Q: What does DFT (PBEsol) give for PuNiC2(010) surface in Amm2 (4.5 Å thick layer)?
A: The surface energy is 2.22 J/m^2.

Task: estimate the HISS result for the (100) surface of Na2MgSnSe4 in I-4 (13.8 Å film) (remark: doubtful: it includes the strain energy of another functional's geometry).
Answer: surface energy 0.34 J/m^2

Task: estimate the hybrid DFT (HSE06) result for Rb2PdF6(111) surface in Fm-3m (14.8 Å thick layer).
Answer: surface energy 0.09 J/m^2

Q: What does DFT (PBEsol) give for Ca2RuSi2(010) surface in C2/m (8.5 Å thick layer)?
A: The surface energy is 1.32 J/m^2.

Task: estimate the LAK result for KNa2P(110) surface in Fm-3m (12.7 Å thick layer) (remark: doubtful: it includes the strain energy of another functional's geometry).
Answer: surface energy 0.47 J/m^2

Q: What does optB88-vdW give for AuGeP2(110) surface in I-42d (3.9 Å thick layer) (remark: doubtful: it includes the strain energy of another functional's geometry)?
A: The surface energy is 0.73 J/m^2.

Q: What does hybrid DFT (HSE06) give for the (001) surface of CrIr2 in Cmcm (4.2 Å film) (remark: doubtful: it includes the strain energy of another functional's geometry)?
A: The surface energy is 2.76 J/m^2.

Task: estimate the DFT (PBEsol) result for the (110) surface of Ag3Cu7 in P4/mmm (4.0 Å film).
Answer: surface energy 1.45 J/m^2